First-principles data

Formula, Theory, Remark, Adsorption energy E_ads (negative = bound) [eV], "Formation energy with Al(s), CH4(g) and H2(g) as reference states [eV]"
Al(C2H5)2(EtCp) adsorbed on Al-terminated NiAl(100), rev-vdW-DF2, "this method missed its lab check; an adsorbate's ring lies on the surface, and has nearly left its metal; some starts fell apart, so it may be short-lived", -2.90, 6.83